compound  method  result
oxygen adlayer on an Ir(ML)/Ir/Pt(111) stack subjected to +0.6% strain  the mean of r²SCAN and BEEF-vdW  adsorption energy of atomic oxygen at 1/4 monolayer coverage -1.85 eV; Δφ(θ = 1/4 ML) 0.07 eV; energy to exchange the top two layers with adsorbed oxygen 0.00 eV per atom
O/Co(1 ML)/Ni(111) (ε = -2%)  r²SCAN (our DFT code, four layers)  adsorption energy of atomic oxygen at 1/4 monolayer coverage -2.70 eV; adsorption energy E_ads of the O added between 1/4 and 1/2 ML -1.59 eV
O-covered Fe(110)  r²SCAN (VASP, free layers: 2, k points: 12, layers: 4)  adsorption energy of atomic oxygen at 1/4 monolayer coverage -3.66 eV; perpendicular O–substrate stretch at θ = 1/4 ML 494 1/cm
oxygen on Rh(111) at +1% strain  RPA (GPAW, free layers: 2, layers: 4)  adsorption energy of atomic oxygen at 1/4 monolayer coverage -1.91 eV; adsorption energy E_ads of the O added between 1/4 and 1/2 ML -1.56 eV
O-covered Cr(110)  r²SCAN (VASP, four layers)  adsorption energy of atomic oxygen at 1/4 monolayer coverage -4.76 eV; adsorption energy E_ads of the O added between 1/4 and 1/2 ML -3.99 eV
O-covered Co monolayer on Co/Cu(111)  BEEF-vdW (VASP, free layers: 2, k points: 12, layers: 4)  adsorption energy of atomic oxygen at 1/4 monolayer coverage -2.51 eV
oxygen on a monolayer of Ir on Rh(111)  the mean of r²SCAN and BEEF-vdW  adsorption energy of atomic oxygen at 1/4 monolayer coverage -1.56 eV; Δφ(θ = 1/4 ML) 0.27 eV; energy to exchange the top two layers with adsorbed oxygen -0.23 eV per atom
O/Tc(1 ML)/Pt(111) (ε = -3%)  the mean of r²SCAN and BEEF-vdW  adsorption energy of atomic oxygen at 1/4 monolayer coverage -3.55 eV; perpendicular O–substrate stretch at θ = 1/4 ML 491 1/cm; energy to exchange the top two layers with adsorbed oxygen 0.70 eV per atom